Simulation summary

DFT-PBE run on rock-salt lead telluride in No. 225, O_i^×, 32 atoms per supercell finished: largest displacement of a host atom = 0.709 angstrom
DFT-PBE run on ordered Hf0.75Zr0.25O2 in No. 25, Va_O^× (site 5 of 6), 24 atoms per supercell finished: largest displacement of a host atom = 0.112 angstrom
DFT-PBEsol run on alpha-cristobalite silica, H_i^×, 24 atoms per supercell finished: largest displacement of a host atom = 0.034 angstrom
PBE+D3(BJ) run on TaMo2ReS8 in No. 25, Mo_i^×, 24 atoms per supercell finished: largest displacement of a host atom = 0.975 angstrom
DFT-PBEsol run on Tl2SiF6 (thallium hexafluorosilicate) in No. 225, Cu_i^×, 36 atoms per supercell finished: largest displacement of a host atom = 0.458 angstrom
DFT-r2SCAN run on Ca3GeO in No. 74, H_i^×, 30 atoms per supercell finished: largest displacement of a host atom = 0.157 angstrom
DFT-r2SCAN run on InGaSc2N4 in No. 156, Sc_i^×, 32 atoms per supercell finished: largest displacement of a host atom = 1.795 angstrom
DFT-PBEsol run on MgZn5O6 in No. 156, Cu_i^×, 36 atoms per supercell finished: largest displacement of a host atom = 1.030 angstrom
DFT-PBEsol run on CaTi4P6O24 in No. 148, Ti_i^×, 35 atoms per supercell finished: largest displacement of a host atom = 0.441 angstrom
DFT-PBE run on Ga3AsSb2 in Cm, neutral H interstitial, 30-atom cell finished: largest displacement of a host atom = 0.523 angstrom
DFT-r2SCAN run on ordered Si0.5Ge0.5 in No. 4, H_i^×, 32 atoms per supercell finished: largest displacement of a host atom = 0.479 angstrom
DFT-r2SCAN run on MoPO5 in No. 85, Va_Mo^×, 28 atoms per supercell finished: largest displacement of a host atom = 0.201 angstrom
DFT-PBEsol run on ordered MgS0.5Te0.5 in No. 156, Mg_i^×, 32 atoms per supercell finished: largest displacement of a host atom = 0.382 angstrom
DFT-PBE run on VNiSi in No. 216, neutral interstitial vanadium, 24 atoms per supercell finished: largest displacement of a host atom = 0.092 angstrom
DFT-PBEsol run on willemite-II silicon nitride, N_i^×, 28 atoms per supercell finished: largest displacement of a host atom = 0.912 angstrom
DFT-r2SCAN run on hexagonal hafnium diboride, O_i^×, 24 atoms per supercell finished: largest displacement of a host atom = 0.180 angstrom